According to DD-r2SCAN, As on Si's site next to B on C's site in 4H-SiC (P63mc) (on the quasi-cubic site of C and the quasi-cubic site of Si, net spin 1 μB at charge +1 and 0 μB at charge 0) (remark: the carrier changes its orbital on the way; such barriers missed their lab check, and real ones can be far lower) has an E<sub>b</sub> (Marcus), hole capture, q = 0 of 0.01 eV.

At the HISS level, a substitutional Pt atom complexed with Li in an interstitial position in c-Si (N↑ − N↓ equivalent to 0 μB at q = +1 and 1 μB at q = 0) (remark: the spin is unsure; such barriers missed their lab check, and real ones can be far lower) shows a Marcus electron-capture barrier, q = +1 of 1.02 eV and an E<sub>b</sub> (Marcus), hole capture, q = 0 of 0.55 eV.

At the HSE06 level, a Se-for-O substitution in monoclinic ZrO<sub>2</sub> (P2<sub>1</sub>/c, No. 14) (at the O site with 3 Zr neighbors (average distance 2.09 Å), spin moment 1 μB in the +1 charge state and 0 μB in the 0 charge state) (remark: it has rearranged away from the named sites; one charge is never the lowest (negative U); the host also self-traps holes; such barriers missed their lab check, and real ones can be far lower) shows an E<sub>b</sub> (Marcus), hole capture, q = 0 of 0.18 eV.

At the r2SCAN level, Se on O's site in β-Ga2O3 (C2/m) (on the O site with 4 Ga neighbours at a mean 2.01 Å, net spin 0 μB at charge +6 and 1 μB at charge +5) (remark: it has rearranged away from the named sites; one charge is never the lowest (negative U); an unsure charge correction; the host also self-traps holes; from an extrapolated curve; such barriers missed their lab check, and real ones can be far lower) shows an E<sub>b</sub> (Marcus), hole capture, q = +5 of 0.32 eV.